Calculated properties

According to GGA-PBEsol, Ca3NiO4 in R-3c has an electron effective mass m* of 2.60 m_e.
According to r²SCAN, Mg2MnCl6 in C2/m (ferromagnetic configuration) (remark: doubtful) has an electron effective mass m* of 2.00 m_e.
According to LDA, CsCaClBr2 in Cmcm has an electron effective mass m* of 0.64 m_e.
At the GGA-PBEsol level, Rb2CaF2I2 in I4/mmm shows an electron effective mass m* of 0.33 m_e.
At the GGA-PBEsol level, Sc3O4Br in P4/mmm shows an electron effective mass m* of 1.02 m_e.
At the HSE06+D3 level, CSe2 in Pa-3 shows an electron effective mass m* of 2.43 m_e.
According to r²SCAN+D3(BJ), InSbS in C2/m has an electron effective mass m* of 0.20 m_e.
At the SCAN level, Ba3Sb2P in P-62m shows an electron effective mass m* of 0.18 m_e.